Simulation summary

Compound	Symmetry	Theory	Bulk modulus [GPa]
CuAl4GaO8	R3m	MACE-MPA-0 (machine-learned potential)	199